Computed values

crystal & symmetry & system & theory & result \\
\hline
Cd2ZnTe3 (cadmium zinc telluride) & C2 & (100) face, 13.5 Å thick film & PBEsol & electron affinity 3.91 eV \\
Y6PtIn2 intermetallic & P-62m & Hf atom occupying an Y lattice site (HfY) (14-fold site), substitution level 1/18 & v2-sregTM & average DOS within approximately ±0.4 eV of the Fermi level 1.298 states/eV per atom \\